formula, symmetry, case, functional, remark, result
orthorhombic HfZrW2Mo2, "Imm2, no. 44", under biaxial strain of +0.75% in the (001) plane, PET-MAD-S 1.6 (machine-learned potential), -, strain energy E_s 1.635 meV/atom; mean in-plane normal stress in the tension-positive convention 1.914 GPa
trigonal In3GaSe2S2, "P3m1, no. 156", under biaxial strain of -3% in the (0001) plane, PET-OMAD-S+D3(BJ) (machine-learned potential), -, strain energy E_s 14.38 meV/atom; mean in-plane normal stress in the tension-positive convention -3.242 GPa
monoclinic MgCdW2O8, "P2, no. 3", +2.4% [001] uniaxial strain, r2SCAN, -, strain energy E_s 3.926 meV/atom; uniaxial normal stress (compression negative) 4.580 GPa
trigonal BiNb2SbS4, "P-3m1, no. 164", under biaxial strain of +1% in the (0001) plane, PET-OMat-S (machine-learned potential), -, strain energy E_s 2.746 meV/atom; mean in-plane normal stress in the tension-positive convention 1.994 GPa
palladium(II) selenite (PdSeO3), -, "atomically thin sheet, ε_biax = +1.5% in plane", LDA, doubtful: it includes the strain energy of another functional's geometry, strain energy E_s 2.605 meV/atom
Cd8S7Se, P3m1, "+4.5% uniaxial strain along [1-100], other dimensions held", LDA, doubtful, strain energy E_s 13.58 meV/atom
orthorhombic MgZnO2, "Pmn2_1, no. 31", "biaxially strained by +1% in the (001) plane, cell otherwise fixed", PBEsol, -, strain energy E_s 1.917 meV/atom; mean in-plane normal stress in the tension-positive convention 2.728 GPa
β-Si3N4, P63/m, "+3% uniaxial strain along [11-20], other dimensions held", GFN1-xTB (tight binding), -, strain energy E_s 9.980 meV/atom; uniaxial normal stress (compression negative) 9.290 GPa